Calculated properties

When the PdSi/InGaAs2(110) metal-semiconductor junction is calculated with DFT-r2SCAN, the interface energy is 0.671 J/m2.

When Pnma PbBi2S4(100) on R-3m GeSb2Te4(0001) is calculated with r²SCAN+rVV10 with HSE06 band edges, the VBO (PbBi2S4 relative to GeSb2Te4) is -0.992 eV and the CBO (PbBi2S4 relative to GeSb2Te4) is 0.0621 eV.

When hexagonal LaGa2(10-11)/tetragonal IrO2(110) is calculated with r²SCAN+rVV10, the work of separation per unit area is 3.16 J/m2, the shortest distance across the interface is 1.96 Å and the work function difference (LaGa2 minus IrO2) is -2.33 eV.

We ran DFT-r2SCAN on strontium pyroniobate [Fd-3m] and found that its shear modulus G is 98 GPa and its Young's modulus (Y) is 243 GPa.